Simulation summary

At the r²SCAN level, the (110) surface of Sc2Fe (space group P-1) shows a workfunction of 3.1 eV.

At the r2SCANh level, BIBO (BIBO) shows an enthalpy of formation of -2.3 eV per atom.

According to r2SCAN+rVV10, the (112) surface of BiSbOSeS (space group P4/nmm) (remark: perhaps lowered by a distortion) has a specific surface energy of 0.3 J/m^2.

At the r²SCAN level, orthorhombic intermetallic Fe5Ir7 (space group Cmmm, no. 65) shows a bulk modulus B_0 of 263 GPa.

At the r²SCAN level, BaHfAg4 (space group Pmma) shows an electronic DOS g(E_F) of 0.39 per eV per atom.

According to r²SCAN, rhombohedral rhenium boride (Re3B) (space group R-3c, no. 167) has a bulk modulus B_0 of 359 GPa. Experimentally, Re3B (Cmcm) has a bulk modulus of 409 GPa (high-pressure X-ray diffraction).

According to HSE06+D3, NiTe3O8 (space group Ia-3) has a calculated direct gap E_g^dir of 2.05 eV, a volumetric mass density of 6.34 g/cm^3 and an energy above the lowest-energy combination of other phases of 250 meV per atom.

According to HSE06, tetragonal Ba2BrO7ScSi2 (space group P4bm, no. 100) has an atomic volume of 16 Å3/atom.

According to r²SCAN, La2Cr2B3 (space group R-3m) has an atomic volume of 17 Å3/atom.

At the r²SCAN level, rhombohedral B2NbO6Sc (space group R-3, no. 148) shows a modulus of rigidity (G) of 69 GPa and a Young's modulus of 184 GPa.

At the r2SCAN+rVV10 level, triclinic Hg4O4Si (space group P1, no. 1) shows an atomic volume of 17 Å3/atom.

According to r2SCAN+rVV10, rhombohedral thallium bismuth ditelluride (space group R-3m, no. 166) (remark: without spin-orbit coupling) has a calculated band gap of 0.6 eV.

According to r2SCAN+U, triclinic manganese scandium thorium oxide (MnScThO5) (space group P-1, no. 2) has a calculated band gap of 1.8 eV.

According to r²SCAN, CoBe2Si (space group I-4m2) has an atomic volume of 9 Å3/atom.

At the r²SCAN level, Hf3NbC4 (space group R-3m) shows a bulk modulus B_0 of 262 GPa.

At the r2SCAN+rVV10 level, Be6SiP2S (space group P-4m2) shows an atomic volume of 13 Å3/atom.